Simulation summary

## interstitial O atom close to the interface of HfO2/SiO2 with Si0.75Ge0.25(001) pseudomorphically strained to Si, 0.0 Å into the Si0.75Ge0.25 from interface 1, the upper (001) face of Si0.75Ge0.25 against SiO2, bonded to 2 Si at charge 0, bonded to 2 Si at charge -2
TASK results
remark: one site in one model; its rebonding leaves an atom further out short of a bond; the defect moves or rebonds away from this site; not converged with the cell's size; the same calculation in HSE06 missed its lab check
defect effective U parameter centered on charge state -1: -2.50 eV

## V_Si near the HfO2/Si(001) interface, in Si, 1.7 Å from interface 1 (upper Si(001) face in contact with HfO2), site coordinated by 4 Si
r²SCAN results
remark: one site in one model; the defect moves or rebonds away from this site; includes a wider rearrangement of the stack; not converged with the cell's size; the same calculation in HSE06 missed its lab check
defect effective U parameter centered on charge state +1: -0.29 eV
defect effective U parameter centered on charge state 0: 1.62 eV

## a C vacancy near the interface of SiO2 on 4H-SiC(1-100), 1.2 Å into the 4H-SiC from interface 2, at a site bonded to 4 Si
r²SCAN results
remark: one site in one model; the same calculation in HSE06 missed its lab check
defect effective U parameter centered on charge state 0: 1.26 eV

## Ga on As's site near the interface of Al2O3 on In0.5Ga0.5As(110), 5.1 Å into the In0.5Ga0.5As from interface 1, the upper (110) face of In0.5Ga0.5As against Al2O3, at a site bonded to 2 Ga + 2 In
HISS results
remark: one site in one model; the same calculation in HSE06 missed its lab check
defect effective U parameter centered on charge state +1: 0.24 eV
defect effective U parameter centered on charge state 0: 0.34 eV
defect effective U parameter centered on charge state -1: 0.37 eV